Computed values

GGA-PBEsol predicts that orthorhombic B<sub>4</sub>CoPd<sub>7</sub> in Amm2 has a net moment of 0.03 μB/atom.
LDA gives tetragonal CdS<sub>2</sub>Zn in P4/mmm (constrained to the CdZnSe<sub>2</sub> lattice) a density of states within about 0.2 eV of the Fermi level of 0.261 states/eV per atom and a mean Fermi velocity of 3.243 10⁵ m/s.
GGA-PBEsol gives Sc3Cd2In in P4/mmm (+2.4% biaxial strain in the (100) plane, other dimensions held) a density of states within about 0.2 eV of the Fermi level of 1.009 states/eV per atom, an energy relative to the unstrained cell of 10.60 meV/atom and a mean in-plane stress, positive in tension of 3.397 GPa.
r²SCAN gives tetragonal Pb<sub>2</sub>Si<sub>13</sub>Sn in P-42m a volume of 22.9 Å³/atom.
PET-OMat-S (machine-learned potential) gives monoclinic AsB<sub>3</sub>InP<sub>3</sub> in Cm a shear modulus (Hill average) of 58.84 GPa, a Young's modulus (Hill average) of 148.2 GPa, a Poisson's ratio (Hill average) of 0.260, a Vickers hardness (empirical estimate) of 8.884 GPa, a longitudinal speed of sound in a polycrystal of 6.566 km/s and a transverse speed of sound in a polycrystal of 3.742 km/s.
AM05 predicts that rhombohedral CdO<sub>6</sub>Sc<sub>2</sub>Sn in R3 has a theoretical band gap of 2.66 eV.
HSE06+D3(BJ) predicts that rhombohedral C<sub>4</sub>Cl<sub>3</sub>CoGeO<sub>4</sub> in R3 (at a pressure of 1 GPa) (remark: without LO-TO splitting) has a top optical phonon of 2238 cm-1.
r²SCAN predicts that rhombohedral La<sub>2</sub>MgO<sub>6</sub>Si in R-3 has a volume of 11.0 Å³/atom.
AM05 predicts that tetragonal Pb<sub>4</sub>S<sub>3</sub>Se<sub>2</sub>Sn in I4/mmm (under uniaxial strain of +2% in the [110] direction) has a theoretical band gap of 0.22 eV.
r²SCAN predicts that triclinic AlLi<sub>7</sub> in P-1 has a volume of 18.6 Å³/atom.
GAM predicts that cubic CdCrO<sub>6</sub>SnSr in F-43m has an energy of formation of -1.46 eV/atom.
GGA-PBEsol predicts that CuAu-ordered GaInP<sub>2</sub> in P-4m2 has a volume of 22.6 Å³/atom.
M11-L predicts that hexagonal AlSe in P6<sub>3</sub>mc has a theoretical smallest direct gap of 2.916 eV.
Experiment gives O2S (phase not stated) at ambient pressure a density of 1.928 g/cm³ (82 K). HSE06+D3 gives monoclinic O<sub>2</sub>S in P2<sub>1</sub> (at a pressure of 1 GPa) a lattice constant a of 3.942 Å, a lattice constant b of 4.305 Å, a lattice constant c of 6.286 Å, a density of 2.042 g/cm³, a mean distance to the nearest neighbour of 1.423 Å and a shortest distance from O to its first shell of neighbours of 1.423 Å.
r²SCAN gives trigonal Hf<sub>7</sub>N<sub>4</sub>Ta in P3m1 (biaxial ε<sub>∥</sub> = -0.8%, (0001) plane) a strain normal to the (0001) plane of 0.447 %.
r²SCAN predicts that tetragonal CdO<sub>2</sub>S<sub>12</sub>Si<sub>4</sub>Sr<sub>4</sub>Zn in P-4 (+3% [100] uniaxial strain, lateral dimensions fixed) has a mean electron mass of 0.38 m_e.